DFT results

According to HSE06 + transition-state theory with a kT/h prefactor, ordinary Ge–Ge bond in the vicinity of the Ge(001)/GeO2 interface (1.1 Å into the Ge from interface 1, total charge 0, reaction: Ge-Ge + H2 → Ge-H + H-Ge) (remark: one path at one site in one model; not checked against measurements) has a log10 of the backward rate constant in s⁻¹, including ZPE correction, at 125 °C of -6.2 and a log10 of the backward rate constant in s⁻¹, including ZPE correction, at 400 °C of 1.8.

According to r2SCAN + transition-state theory with a kT/h prefactor, V_O defect in the interface region of a-HfO2 on a-InGaZnO4 (5.7 Å into the amorphous HfO2 from interface 1, total charge +2, reaction: H in the O vacancy + H on a nearby anion → the vacancy + H2) (remark: one path at one site in one model; the products have a lower arrangement; not checked against measurements) has a log10 of the backward rate constant in s⁻¹, including ZPE correction, at 125 °C of 9.9 and a log10 of the backward rate constant in s⁻¹, including ZPE correction, at 400 °C of 11.3.

According to r2SCAN + transition-state theory with a kT/h prefactor, a Si dangling bond (backed by three Si, a model of the Pb1 centre) near the interface of model 3 of the SiO2/Si(001) interface (1.0 Å into the Si from interface 1, total charge +1, reaction: Si-H → bare Si + H in a nearby bond) (remark: one path at one site in one model; the same calculation in HSE06 missed its lab check) has a log10 of the backward rate constant in s⁻¹, including ZPE correction, at 125 °C of 7.2 and a log10 of the backward rate constant in s⁻¹, including ZPE correction, at 400 °C of 9.8.

At the r2SCAN + transition-state theory with a kT/h prefactor level, a Si dangling bond (backed by three Si, a centre of the Pb family) near the interface of Si4O5N2/Si(001) interface (0.9 Å into the Si from interface 1, total charge 0, reaction: Si• + H2 → Si-H + H) (remark: one path at one site in one model; the released atom ends up bonded, not free; the same calculation in HSE06 missed its lab check) shows a log10 of the backward rate constant in s⁻¹, including ZPE correction, at 125 °C of 10.5 and a log10 of the backward rate constant in s⁻¹, including ZPE correction, at 400 °C of 11.7.

According to HSE06 + transition-state theory with a kT/h prefactor, a normal Si-Si linkage near the interface of Si-lattice-matched strained Si0.75Ge0.25(001) with SiO2 (1.6 Å into the Si0.75Ge0.25 from interface 1, total charge 0, reaction: Si-Si + H2 → Si-H + H-Si) (remark: one path at one site in one model; not checked against measurements) has a log10 of the backward rate constant in s⁻¹, including ZPE correction, at 125 °C of -6.7 and a log10 of the backward rate constant in s⁻¹, including ZPE correction, at 400 °C of 1.5.